Computed values

## CuAgF6 in P312, #149, neutral O interstitial (O_i), 24-atom cell
DFT (r2SCAN) results
largest shift of a host atom: 1.028 Å

## Sn2In7 in P-31m, #162, neutral In interstitial (In_i), 27-atom cell
DFT (PBEsol) results
largest shift of a host atom: 1.076 Å

## V6GeSb in Pm-3, #200, neutral N interstitial (N_i), 32-atom cell
DFT (r2SCAN) results
largest shift of a host atom: 0.288 Å

## GeSi7C7Sn in Cm, neutral Si vacancy (site 4 of 7), 48-atom cell
DFT (r2SCAN) results
largest shift of a host atom: 0.403 Å

## Zn7CdSe2Te6 in Pmm2, #25, neutral Cu interstitial (Cu_i), 32-atom cell
DFT (r2SCAN) results
largest shift of a host atom: 0.238 Å

## SnPbSr2O6 in P2_1/c, #14, neutral vacant O site (Va_O) (site 1 of 3), 40-atom cell
DFT (r2SCAN) results
largest shift of a host atom: 0.337 Å

## SrNi4SbAs2 in P4/mmm, neutral O interstitial, 32-atom cell
DFT (r2SCAN) results
largest shift of a host atom: 0.404 Å

## Ba9Ge4O in C2/m, #12, neutral vacant Ba site (Va_Ba) (14-fold site), 28-atom cell
DFT (r2SCAN) results
largest shift of a host atom: 1.139 Å